DFT results

Q: What does a learned potential, on slabs that it relaxed and DFT didn't give for zinc-blende CSi?
A: The Wulff-averaged surface energy from slabs optimized by a machine learning interatomic potential without DFT relaxation is 3.59 J m⁻², the surface area share of the dominant form in the equilibrium morphology (slabs relaxed by ML potential, not DFT) is 75 %, the equilibrium crystal shape (ECS) flatness (slabs relaxed by ML potential, not DFT) is 1, the equilibrium morphology elongation (slabs optimised with an ML potential, not with DFT) is 1 and the sphericity of the equilibrium crystal shape from slabs relaxed with a machine-learning potential rather than DFT is 0.95.

Task: estimate the r²SCAN result for BCMo2 (#63).
Answer: theoretical density 8.63 g/cm3, energy relative to competing phases 63 meV/atom, E_coh 6.55 eV atom⁻¹ and density of states at the Fermi level 0.36 per eV per atom
Experimentally, it has a density of 8.74 g/cm³ (from unit cell).

Task: estimate the r²SCAN result for Ga2NiRh (#225).
Answer: magnetic moment per atom 0.00 μB/atom

Q: What does G0W0 with spin-orbit coupling give for Ac2O7Sn2 (#227)?
A: The computed energy gap is 4.27 eV.

Q: What does r²SCAN give for the H_i defect in Al8LaTh3 (#191)?
A: The H binding energy (one added atom) is 0.43 eV, the relaxation volume of one H interstitial is -1.3 Å^3 and the change in total magnetization of the cell upon insertion of one H atom is 0.00 Bohr magnetons.

Q: What does r²SCAN, against HSE06's band edges give for the Cl_i defect in CaMgNbO6Y (#4)?
A: The donor ionization energy ΔED from the conduction band edge is 3.23 eV, the acceptor level position above Ev is 2.52 eV and the deepest defect level measured from the nearest band edge is 2.52 eV.

Task: estimate the r²SCAN result for the (001) face of BaInNOSc3 (#129).
Answer: E_vac − EF 1.82 eV

Task: estimate the r²SCAN result for the (114) surface of V5B6 (I41/amd).
Answer: surface energy γ 3.31 J m⁻²

Q: What does r²SCAN give for the (10-10) face of D019 Co3W (#194)?
A: The E_vac − EF is 4.73 eV.

Task: estimate the r²SCAN+rVV10 result for AsCdSeY (#147).
Answer: formation enthalpy -1.22 eV atom⁻¹

Task: estimate the r²SCAN result for Ca2NiSi3 (Fddd).
Answer: V/N 19.9 Å^3/atom

Task: estimate the r²SCAN+rVV10 result for As2CdO6 (#193).
Answer: K0 158 GPa